First-principles data

Formula, Space group, System, Method, Result
BiSb3Te6, C2, "Cl substituting for Te (site 3 of 6), 1 in 18", PBEsol, cell parameter a 6.919 angstrom; b-axis lattice constant 23.77 angstrom; c lattice constant 4.127 angstrom; average distance from the dopant site to its 6 nearest neighbors 3.195 angstrom; volume change per atom -2.170 %
CdGeN2, I-42d, -, PBE0-1/3, calculated width of the largest electronic gap close to E_F 3.471 eV; calculated energy separation between the highest filled and lowest empty states 3.471 eV